Computed values

When an ordered alloy with Re on 1 of 16 Ru sites in Ru (space group P63/mmc, #194) (Ru15Re (P-6m2), uncharged cell, stretched in the [0001] direction with all other strains free to relax) is calculated with r2SCAN, the length of the most stretched Ru–Ru bond at 0% tensile strain is 2.643 Å, the length of the most stretched Ru–Ru bond at 1% tensile strain is 2.659 Å, the length of the most stretched Ru–Ru bond at 2.5% tensile strain is 2.684 Å, the length of the most stretched Ru–Ru bond at 5% tensile strain is 2.728 Å, the length of the most stretched Ru–Ru bond at 7.5% tensile strain is 2.773 Å and the length of the most stretched Ru–Ru bond at 8.8% tensile strain is 2.797 Å.